## CoNi4Cu5 (space group No. 187)
PET-OMat-S (machine-learned potential) results
shear modulus (Hill average): 71.11 GPa
Young's modulus (Hill average): 188.0 GPa
elastic constant C11: 296.0 GPa
elastic constant C12: 144.5 GPa
elastic constant C13: 96.33 GPa
elastic constant C33: 320.2 GPa

## NiAu2O4 (space group No. 88)
PET-OMAD-S (machine-learned potential) results
shear modulus (Hill average): 53.35 GPa
Young's modulus (Hill average): 143.1 GPa
elastic constant C11: 279.6 GPa
elastic constant C12: 108.0 GPa
elastic constant C13: 99.44 GPa
elastic constant C33: 199.7 GPa

## TiFePd3Ni3 (space group No. 115)
SevenNet-l3i5 (machine-learned potential) results
shear modulus (Hill average): 60.42 GPa
Young's modulus (Hill average): 163.0 GPa
elastic constant C11: 231.6 GPa
elastic constant C12: 152.1 GPa
elastic constant C13: 151.3 GPa
elastic constant C33: 250.0 GPa

## K2AgInF6 (space group Fm-3m)
PET-OMat-S+D3(BJ) (machine-learned potential) results
shear modulus (Hill average): 8.95 GPa
Young's modulus (Hill average): 25.23 GPa
elastic constant C11: 79.34 GPa
elastic constant C12: 29.67 GPa
elastic constant C44: 3.77 GPa
Poisson's ratio (Hill average): 0.409